DFT results

Ti3CoLi2O8 [R-3m, No. 166] was studied in PBE+U, where its enthalpy of formation equals -2.96 eV/atom.

Within DFT (PBE), ordered Ga0.5Al0.125In0.375P [R3m, No. 160] is found to have an enthalpy of formation of -0.36 eV/atom.

Within DFT (PBE), B3NSb2 [P3m1] is found to have an enthalpy of formation of 0.77 eV/atom.

ordered Ga3.5Al0.5N3Sb [Pm, No. 6] was studied in DFT (PBEsol), where its enthalpy of formation equals -0.20 eV/atom.

Within DFT (PBEsol), GaInCdO4 [R3m, No. 160] is found to have an enthalpy of formation of -1.58 eV/atom.

Within PET-OMat-S (machine-learned potential), ZnCNi3 [Pm-3m, No. 221] is found to have an enthalpy of formation of -0.09 eV/atom.

ordered Cd0.25Mg0.75O [P-4m2, No. 115] was studied in DFT-LDA (remark: doubtful: it includes the strain energy of another functional's geometry), where its enthalpy of formation equals -2.49 eV/atom.

Zr2TiN3 [P2/m] was studied in DFT-LDA (remark: doubtful: it includes the strain energy of another functional's geometry), where its enthalpy of formation equals -2.13 eV/atom.

Within DFT (PBE), ZrCu [Cm, No. 8] is found to have an enthalpy of formation of -0.14 eV/atom.

Measurements on HfC (Fm-3m) find a formation enthalpy of -225.9 kJ/mol (cubic, 298 K). rock-salt HfC was studied in DFT (PBE), where its enthalpy of formation equals -0.99 eV/atom.

VInP2Cl2 [Cm, No. 8] was studied in DFT-LDA (remark: doubtful), where its enthalpy of formation equals -0.54 eV/atom.

Within optB88-vdW, VWGeSi3 [Cm, No. 8] is found to have an enthalpy of formation of -0.07 eV/atom.

Li2AlBZrO6 [R3m, No. 160] was studied in MACE-MPA-0 (machine-learned potential), where its enthalpy of formation equals -2.60 eV/atom.

Within SevenNet-0 (machine-learned potential), spinel Cr2CuS4 (started as Fd-3m) is found to have an enthalpy of formation of -0.67 eV/atom.

Within PET-OMat-S (machine-learned potential), InNaPI [R3m, No. 160] is found to have an enthalpy of formation of -0.55 eV/atom.

Ru2LaKO6 [I-42m, No. 121] was studied in DFT (r2SCAN), where its enthalpy of formation equals -1.96 eV/atom.

Within DFT-LDA, ReMoTe4 [Cm, No. 8] (remark: doubtful: it includes the strain energy of another functional's geometry) is found to have an enthalpy of formation of -0.08 eV/atom.

Pd5CuSn6 [P-3m1] was studied in DFT-LDA, where its enthalpy of formation equals -0.48 eV/atom.

Within PET-OMat-S (machine-learned potential), AuAg3Sn4 [C2/m] (remark: doubtful: it relaxed to a cell whose proportions differ from the given one's by over 8%) is found to have an enthalpy of formation of -0.04 eV/atom.

Ru2TaPt [Fm-3m, No. 225] was studied in SCAN, where its enthalpy of formation equals -0.12 eV/atom.

Co2BaO3 [Cmmm, No. 65] was studied in PBE+U, where its enthalpy of formation equals -1.74 eV/atom.

Within DFT (PBE), Sn3MgO4 [Cm, No. 8] is found to have an enthalpy of formation of -1.53 eV/atom.

Within DFT (PBE), K4Mg2Ni6Au [R-3m] is found to have an enthalpy of formation of 0.43 eV/atom.

CoRu2Ni [P3m1] was studied in PET-OMat-S (machine-learned potential), where its enthalpy of formation equals 0.12 eV/atom.

Within DFT (PBEsol), CoInTeSe [P3m1, No. 156] is found to have an enthalpy of formation of -0.14 eV/atom.

ordered Sn0.125Si0.375Ge0.5 [Pmm2, No. 25] was studied in DFT-LDA (remark: doubtful: it includes the strain energy of another functional's geometry), where its enthalpy of formation equals 0.05 eV/atom.

Within PET-MAD-S 1.6 (machine-learned potential), ScAs2S4I [P4/mmm, No. 123] is found to have an enthalpy of formation of -0.60 eV/atom.

Experiment gives WY6O12 (R-3) a formation enthalpy of -6694 kJ/mol. WY6O12 [R-3, No. 148] was studied in DFT (PBE), where its enthalpy of formation equals -3.34 eV/atom.

Hg5CdTe6 [C2, No. 5] was studied in DFT-LDA, where its enthalpy of formation equals -0.15 eV/atom.

SbSn2 [P2, No. 3] was studied in PBE+D3, where its enthalpy of formation equals 0.07 eV/atom.

In experiments on TiC (Fm-3m), the formation enthalpy is -43.9 kcal/mol (B1, 298 K). rock-salt TiC [Fm-3m] was studied in DFT (PBEsol), where its enthalpy of formation equals -0.93 eV/atom.

Fe4CoB2As [I4/mcm] was studied in DFT (PBE), where its enthalpy of formation equals -0.23 eV/atom.